Q: What does DFT (r2SCAN) give for one F atom captured by the Nb monovacancy in diniobium nitride (Nb₂N) (space group P-31m, #162) (F with 3 Nb and 3 N neighbors)?
A: The lowest of the three local vibrational mode energies of F (host atoms fixed) is 32 meV, the ħω_2 of F in the frozen host (ω1 ≤ ω2 ≤ ω3) is 36 meV and the energy of the highest of the three local vibrational modes of F in a frozen host lattice is 56 meV.